According to RPBE on r2SCAN geometries, a silicon-for-aluminum substitution (Si_{Al}) in AlCTi2 [No. 194] (remark: not checked against measurements) has a solution energy of Si relative to bulk Si and bulk Al of -0.27 eV.
According to HSE, a calcium-for-tungsten substitution (Ca_{W}) in tungstenite (S2W) [No. 194] has a nearest-neighbour distance dNN of Ca (neighbour: S), charge 0 of 2.57 Å, a Ca displacement from the ideal lattice site, charge state 0 of 0.00 Å, a nearest-neighbour distance dNN of Ca (neighbour: S), charge -1 of 2.56 Å and a Ca displacement from the ideal lattice site, charge state -1 of 0.02 Å.
At the HSE06 on r2SCAN geometries level, an In atom (bonded to 4 O and 1 H; to 4 O without the defect; 2.01 Å from the defect) at interstitial H (charge -1; as H on metal; nearest metals Zn at 1.7 Å, In at 2.0 Å, Zn at 2.4 Å, Ga at 3.2 Å and In at 3.2 Å) in amorphous In-Ga-Zn oxide (In:Ga:Zn = 4:2:3) (remark: such values missed their lab check, which had only other elements; a learned potential made the glass; usually not the lowest form at this charge) shows a ¹¹⁵In quadrupolar coupling constant C_Q of -366 MHz.
At the harmonic transition-state theory on r2SCAN+rVV10//rev-vdW-DF2 level, the reaction cyclo[CH(SiH3)CHCHCHCH]* → cyclo[CH(SiH2)CHCHCHCH]* + H* on Si-terminated NiSi2(111) (remark: the same calculation in rev-vdW-DF2 missed its lab check on barriers) shows a log10 of the rate constant of the forward reaction in s⁻¹ at 200 °C of -3.0, a log10 of the rate constant of the forward reaction in s⁻¹ at 300 °C of -0.4, a log10 of the rate constant of the forward reaction in s⁻¹ at 400 °C of 1.5, a lg(k_rev/s⁻¹) at 300 °C, site-normalised, unit coverages of -5.7 and a log10 γ at 300 °C, γ = reaction probability per gas-surface collision of -6.2.
At the r2SCAN+rVV10 level, 2,2,6,6-tetramethyl-3,5-heptanedione (enol) adsorbed on bare Mo(110) (intact molecule, surface coverage 0.65 nm^-2) shows a net Bader charge of the adsorbate of -1.48 e and a change in surface work function due to the adsorbate of -1.16 eV.
At the r2SCAN+rVV10 level, one N2 molecule in hydrogenated a-Si containing 10 atomic percent hydrogen (represented by H12Si108) (TS geometry, diffusion bottleneck of a single cell, 16-atom Si ring, center 1.34 Å from the nearest atom of the guest-free host, shortest contact d(N–H) = 2.07 Å) (remark: a learned potential made the glass; for the intact gas, which may also react with the glass) shows a highest harmonic vibrational wavenumber of the guest in the rigid glass of 2440 cm-1, a 2nd highest harmonic eigenfrequency of the guest with the glass immobilised of 270 cm-1, an ω_harm of the guest (3rd highest mode, fixed host) of 190 cm-1, a 4th highest harmonic normal-mode frequency of the gas species with the glass network fixed of 180 cm-1 and a 5th highest harmonic normal-mode frequency of the gas species with the glass network fixed of 140 cm-1.
According to scalar-relativistic r2SCAN, an isolated neutral H–Re atom pair (lowest-energy state found, with respect to the isolated atoms) (remark: not checked against measurements; lacks spin-orbit coupling, which matters here) has an interaction potential at an internuclear distance of 0.45 Å of 178.4 eV, an interaction potential at an internuclear distance of 0.5 Å of 131.1 eV, an interaction potential at an internuclear distance of 0.6 Å of 73.07 eV, an interaction potential at an internuclear distance of 0.7 Å of 41.98 eV, an interaction potential at an internuclear distance of 0.8 Å of 24.34 eV and an interaction potential at an internuclear distance of 0.9 Å of 13.81 eV.
At the HSE06 on r2SCAN geometries level, an O atom (bonded to 3 Ga; 3.36 Å from the defect) at an O vacancy holding one H (charge +1; as H on metal; the missing O was bonded to 3 Ga; nearest metals Ga at 1.7 Å, Ga at 2.0 Å, Ga at 2.0 Å, Ga at 2.9 Å and Ga at 3.1 Å) in amorphous Ga2O3 (remark: such values missed their lab check; a learned potential made the glass) shows an electric quadrupole coupling constant C_Q of the O-17 nucleus of 5.87 MHz.
At the r2SCAN+rVV10 level, the band of the rock of NH3 bonded to Al (6 modes per cell) on AlN(0001) surface with 75% of the surface Al sites terminated by NH2 and 25% by NH3 (computational cell 1.0 nm² in area) (remark: the slab has an unscreened polarization field) shows a minimum harmonic wavenumber among the band's modes of 870 cm-1 and a maximum harmonic wavenumber among the band's modes of 935 cm-1.
According to PBEsol ΔSCF on r2SCAN+rVV10 geometries, a C atom (in C3H7O; bonded to H, O and 2 C) of reacted acetone (turned into C3H7O (with H from the slab, on Si)) on dimerized (100) surface of Si0.5Ge0.5 with (2×1) periodicity and one hydrogen atom adsorbed on each dimer atom (θ = 0.82 nm⁻²) (remark: not checked against measurements; one random arrangement of the alloy; other products may be lower) has a core-level C 1s binding-energy shift (relative to C bonded to O and 2 C in gaseous acetone) of -2.79 eV.
At the rev-vdW-DF2 level, PF2(ads) → PF(ads) + F(ads) on Si-terminated tetragonal MoSi2(112) shows a P-F separation at the saddle point for the dissociating bond of 1.76 Å, a magnitude of the imaginary frequency at the transition state in the rigid-slab approximation of 115 cm-1, a q_ads(TS), net Bader charge of -0.49 e and an E_ZPE(TS) − E_ZPE(IS) of -0.03 eV.
According to HISS, the indium–vacancy pair (V_{Si}–In_{Si}) in c-Si (total magnetic moment 1 μB for q = 0 and 2 μB for q = -1) (remark: it has rearranged away from the named sites; the spin is unsure; such values missed their lab check) has a PL FWHM (0 K, electron capture, initial charge 0) of 0.04 eV and an emission FWHM at 0 K for hole capture in charge state -1 of 0.05 eV.
According to HSE, a niobium-for-silicon substitution (Nb_{Si}) in α-quartz O2Si (total magnetic moment 0 μB for q = +1 and 1 μB for q = 0) (remark: such values missed their lab check) has an emission FWHM at 0 K for hole capture in charge state 0 of 0.65 eV.
According to ωB97X-D3(BJ), the transition state for the gas-phase ligand-exchange reaction WCl6 + AlH3 → WHCl5 + AlH2Cl (singlet pathway) has a breaking W–Cl bond length of 2.44 Å, a Mayer bond order for the W-Cl bond being cleaved of 0.72, a breaking Al–H bond length of 1.59 Å, a Mayer bond order for the Al-H bond being cleaved of 0.83, a d(W–H) of the forming bond of 3.08 Å and a Mayer bond order of the developing tungsten–hydrogen bond of 0.13.
At the rev-vdW-DF2 level, SiHCl adsorbed on Co/Si-terminated CoSi2(110) shows a d(Si_ads–Co_surf), shortest of 2.25 Å, a minimum Si-Si bond length between adsorbate and surface of 2.39 Å, a Si–H bond length in the adsorbate of 1.49 Å and a Si–Cl bond length in the adsorbate of 2.08 Å.
According to LDA, brookite TiO2 with 2 Ca for Ti and 2 O vacancies in 8 formula units (fully optimized lattice, most stable atomic arrangement found) (remark: the same calculation in r2SCAN+rVV10 missed its lab check; the rutile cell is probably only metastable; the rutile cell is partly reconstructed; the brookite cell is probably only metastable; the brookite cell is partly reconstructed; these methods wrongly put other TiO2 phases below rutile; the brookite cell's phonons weren't tested) has an energy relative to rutile of -122.1 meV per formula unit.
At the r²SCAN level, a Zn atom (bonded to 3 O; 3.95 Å from the defect) at an O vacancy (charge 0; the missing O was bonded to 1 Ga and 2 Zn; nearest metals Ga at 1.5 Å, Zn at 1.7 Å, Zn at 1.9 Å, Ga at 2.7 Å and Ga at 2.7 Å) in non-crystalline InGaZnO4 formed by cooling at 270 kelvin per picosecond (remark: such values missed their lab check; a learned potential made the glass; includes a lasting rearrangement of the glass) shows a ⁶⁷Zn quadrupolar coupling constant C_Q of -52.1 MHz and an electric-field-gradient (EFG) asymmetry η of 0.81.
According to r2SCAN+rVV10 with spin–orbit coupling, Se adatom (on S face) on free-standing Janus 2H-MoSSe monolayer (remark: such values missed their lab check) has a trap level Et − Ev (+/0) of -0.25 eV, a trap depth Ec − Et (+/0) of 1.85 eV and a charge-state transition energy E(+1/0) on the absolute vacuum scale of -6.07 eV.
According to ωB97M-V//ωB97X-D3(BJ), the gas-phase dissociative ionization e⁻ + IrMeF3 → IrF3 + CH3⁺ + 2 e⁻ (remark: not checked against measurements; a ground state's spin is unsure) has a thermochemical reaction threshold ΔE(0 K) of 11.83 eV.
According to ωB97M-V/SMD//B3LYP-D4 with 12 explicit outer waters plus a DLPNO-CCSD(T) correction found without them, the acid dissociation C3H8NO2S⁺ ⇌ C3H7NO2S + H⁺ in water (ligand, in any protonation state: L-cysteinate) (remark: the method's mean absolute error on like measurements is 1.0 log units) has a negative base-10 logarithm of the acid dissociation constant at 25 °C of 1.9.
According to LAK on r2SCAN geometries, an O atom (bonded to 4 In at 2.04 to 2.43 Å) in amorphous indium zinc oxide with an atomic In:Zn ratio of 5:1 (defect-free, melt-quenched sample 1) (remark: such values missed their lab check; a learned potential made the glass) has an electric quadrupole coupling constant C_Q of the O-17 nucleus of 3.11 MHz.
At the RPBE//rev-vdW-DF2 level, NbCp2 adsorbed on Si-terminated NbSi2(10-12) (remark: the same calculation in rev-vdW-DF2 missed its lab check) shows an energy of formation from Nb(s), CH4(g) and H2(g) of 12.38 eV.
According to optB88-vdW//rev-vdW-DF2, the bond scission of adsorbed CH2C(O)CHCCHCH that gives CH2C(O)CHCCHC* and H* on rhodium (111) (remark: not checked against measurements) has an energy change of the surface reaction, each species adsorbed on its own of 0.10 eV.
At the RPBE + Boltzmann transport with electron-phonon scattering level, NbPd2 [No. 71] (lattice parameters a < b < c) (remark: the same calculation in r2SCAN missed its lab check on Hall coefficients for a constant mean free path; so anisotropic that a polycrystal's value can lie far from the mean) shows an ordinary low-field Hall coefficient RH for B ∥ a at 295 K (negative for electrons) of 0.764 ×10⁻¹⁰ m³/C, an ordinary low-field Hall coefficient RH for B ∥ b at 295 K (negative for electrons) of -0.404 ×10⁻¹⁰ m³/C, an ordinary weak-field Hall coefficient at 295 K with the field along the c axis (negative for electron-like carriers) of 1.16 ×10⁻¹⁰ m³/C, a direction-averaged initial slope dρ_H/dB of the ordinary Hall resistivity at 295 K (negative if electron-like) of 0.508 ×10⁻¹⁰ m³/C and a phonon-limited μH at 295 K (from directional averages) of 3.7 cm²/Vs.